Co7Rh4Ru3 in P3m1 by PBEsol -> density of states within about 0.4 eV of the Fermi level 1.141 states/eV per atom, spin polarisation near the Fermi level -11.73 %, largest spin moment on one atom 1.749 μB
CuKS in P63/mmc, neutral vacancy on the potassium sublattice (V_K), supercell size: 24 atoms by r2SCAN -> mean outward shift of the defect site's first shell of neighbours -0.003 Å, largest shift of a host atom 0.045 Å
Cl6K2LiSc in I4/m, (100)-oriented surface, 6.9 Å slab by HISS -> electron affinity 1.54 eV
CdHg4Te5 in Imm2, (010)-oriented surface, 11.5 Å slab by PBEsol -> calculated band gap 0.64 eV; vs measured: bulk Hg0.8Cd0.2Te (alloy, F-43m): band gap 0.16 eV (298 K, optical absorption)